First-principles data

We ran r2SCAN+rVV10 on Sc3SI4Br3 in P3m1, #156 and found that its in-plane (ab) electron effective mass is 1.3 m₀. We ran r2SCAN+rVV10 on PbCN2 in Pnma and found that its effective mass of electrons along the crystallographic c axis is 0.45 m₀, its electron effective mass along the a axis is 0.48 m₀ and its electron effective mass along the b axis is 0.65 m₀. When SmDyCF2 in P3m1, #156 is calculated with r2SCAN, the in-plane (ab) electron effective mass is 0.48 m₀ and the effective mass of electrons along the crystallographic c axis is 0.85 m₀. We ran r2SCAN+rVV10 on C7H5N3O2 in P-1 and found that its electron effective mass at 7° from [111] is 1.4 m₀, its electron effective mass at 17° from the normal to the bc plane is 3.0 m₀ and its electron effective mass at 32° from [11−1] is 4.8 m₀. We ran r2SCAN+U+rVV10 on Fr2MnCl4 in I4/mmm, #139 and found that its in-plane (ab) electron effective mass is 0.36 m₀ and its effective mass of electrons along the crystallographic c axis is 0.44 m₀. When PbHSe in P21/c, #14 is calculated with r2SCAN+rVV10, the electron effective mass along the b axis is 0.15 m₀, the effective mass of electrons along the crystallographic c axis is 0.17 m₀ and the electron effective mass along the a axis is 3.9 m₀. When SrMgZn2O4 in I-42m is calculated with r2SCAN, the in-plane (ab) electron effective mass is 0.28 m₀ and the effective mass of electrons along the crystallographic c axis is 0.31 m₀. We ran r2SCAN+rVV10 on CaBr2·4H2O in P-1, #2 and found that its m_e* at 20° from the (010) plane normal is 0.37 m₀, its electron effective mass at 22° from [1−10] is 0.39 m₀ and its electron effective mass along a direction 13° from the reciprocal axis c* is 0.41 m₀. We ran r2SCAN on Na3Y(CO3)3 in Ama2, #40 and found that its electron effective mass along the b axis is 0.84 m₀, its effective mass of electrons along the crystallographic c axis is 0.91 m₀ and its electron effective mass along the a axis is 1.3 m₀. We ran r2SCAN+U on rutile MnF2 and found that its in-plane (ab) electron effective mass is 0.54 m₀ and its effective mass of electrons along the crystallographic c axis is 0.51 m₀. When TbErSe2Br2 in Pmm2, #25 is calculated with r2SCAN+rVV10, the electron effective mass along the a axis is 0.80 m₀, the effective mass of electrons along the crystallographic c axis is 1.0 m₀ and the electron effective mass along the b axis is 1.3 m₀. We ran r2SCAN+rVV10 on Rb2LiAlBi2 in Ibam, #72 and found that its effective mass of electrons along the crystallographic c axis is 0.11 m₀, its electron effective mass along the a axis is 0.12 m₀ and its electron effective mass along the b axis is 0.14 m₀. When Cs2BaCeO4 in P2/m, #10 is calculated with r2SCAN, the electron effective mass along the b axis is 17 m₀. When HoPS in Pnma, #62 is calculated with r2SCAN, the electron effective mass along the a axis is 0.12 m₀, the electron effective mass along the b axis is 0.52 m₀ and the effective mass of electrons along the crystallographic c axis is 23 m₀. When Tl3Bi2Cl9 in P321, #150 is calculated with r2SCAN+rVV10, the in-plane (ab) electron effective mass is 1.0 m₀ and the effective mass of electrons along the crystallographic c axis is 0.58 m₀. We ran r2SCAN on NpO2(IO3) in Pna21, #33 and found that its electron effective mass along the b axis is 15 m₀ and its effective mass of electrons along the crystallographic c axis is 17 m₀. We ran r2SCAN+rVV10 on WSeS in P-3m1, #164 and found that its in-plane (ab) electron effective mass is 0.29 m₀. We ran r2SCAN+rVV10 on C14H14CuIN2O2 in Pc, #7 and found that its electron effective mass along the b axis is 4.3 m₀, its electron effective mass along a direction 2° from the reciprocal axis c* is 12 m₀ and its electron effective mass at 2° from the a axis is 16 m₀. We ran r2SCAN+rVV10 on RbNa2AcCl6 in R3, #146 and found that its in-plane (ab) electron effective mass is 0.48 m₀ and its effective mass of electrons along the crystallographic c axis is 0.46 m₀. We ran r2SCAN+U on YVO3 in P63cm, #185 and found that its in-plane (ab) electron effective mass is 1.6 m₀. We ran r2SCAN+rVV10 on W2MoSe6 in P-6m2, #187 and found that its in-plane (ab) electron effective mass is 0.62 m₀ and its effective mass of electrons along the crystallographic c axis is 1.2 m₀. We ran r2SCAN on KVO2(HPO4) in Pbca, #61 and found that its electron effective mass along the a axis is 1.9 m₀. We ran r2SCAN on BiTa(P2O7)2 in P21/c, #14 and found that its effective mass of electrons along the crystallographic c axis is 0.84 m₀ and its electron effective mass along the b axis is 0.85 m₀. We ran r2SCAN+rVV10 on C12H16B2CaO6 in P-1, #2 and found that its electron effective mass along the a axis is 0.99 m₀ and its electron effective mass along the b axis is 2.7 m₀. We ran r2SCAN+U on MnSbO2(PO4) in Pbcn and found that its effective mass of electrons along the crystallographic c axis is 0.42 m₀, its electron effective mass along the a axis is 0.44 m₀ and its electron effective mass along the b axis is 0.73 m₀. We ran r2SCAN+U on NaMoH2F8 in Cccm, #66 and found that its electron effective mass along the a axis is 42 m₀. We ran r2SCAN on NaSCN in Pnma, #62 and found that its effective mass of electrons along the crystallographic c axis is 0.71 m₀, its electron effective mass along the b axis is 2.1 m₀ and its electron effective mass along the a axis is 6.3 m₀. We ran r2SCAN+rVV10 on Nb4OTe9I4 in C2/c, #15 and found that its electron effective mass along the b axis is 2.6 m₀, its effective mass of electrons along the ab-plane normal is 3.1 m₀ and its electron effective mass along the a axis is 9.3 m₀. We ran r2SCAN on Na2TbScSe4 in P2/m, #10 and found that its electron effective mass along the b axis is 0.56 m₀, its electron effective mass at 4° from the a axis is 0.69 m₀ and its electron effective mass along a direction 4° from the reciprocal axis c* is 1.2 m₀. We ran r2SCAN+rVV10 on LiLaIn2Cl6 in C2/m, #12 and found that its electron effective mass at 8° from the normal to the bc plane is 0.38 m₀, its electron effective mass along the b axis is 0.69 m₀ and its effective electron mass at 8° to the c direction is 0.91 m₀. When β-Zn3(PO4)2 is calculated with r2SCAN, the electron effective mass along the b axis is 0.41 m₀, the electron effective mass at 15° from [101] is 0.43 m₀ and the electron effective mass at 12° from [10−1] is 0.45 m₀. When RbLiErCl5 in C2/c, #15 is calculated with r2SCAN+rVV10, the effective electron mass at 5° to the c direction is 0.65 m₀, the electron effective mass at 5° from the normal to the bc plane is 4.5 m₀ and the electron effective mass along the b axis is 15 m₀.